Computed values

At the DFT-r2SCAN level, Al3Y in #221 (constrained to the Mg3Y lattice) shows an average nearest-neighbor distance ⟨d_NN⟩ of 3.300 Å and a mean Al-site bond distance (CN = 12) of 3.300 Å. At the DFT-r2SCAN level, beta-TaNO (+2% (001) biaxial strain, out-of-plane dimension fixed) shows an average nearest-neighbor distance ⟨d_NN⟩ of 2.050 Å, a shortest Ta–X distance (X in the first shell) of 2.036 Å and a distance from Ta to its farthest first-shell neighbor of 2.229 Å. At the DFT-r2SCAN level, La3NOS2 in #12 (under +1.5% shear between [100] and [010]) shows an average nearest-neighbor distance ⟨d_NN⟩ of 2.507 Å, a shortest La–X distance (X in the first shell) of 2.262 Å and a distance from La to its farthest first-shell neighbor of 2.485 Å. According to DFT-r2SCAN, Nb2Cu in #129 (constrained to the Nb2Au lattice) has an average nearest-neighbor distance ⟨d_NN⟩ of 2.816 Å and a mean Cu-site bond distance (CN = 14) of 2.977 Å.